Calculated properties

formula & space group & method & highest zone-centre vibration of the computed cell [cm⁻¹] \\
\hline
tetragonal Ag₃Cl₂F & I4/mmm & DFT-PBEsol & 281.8 \\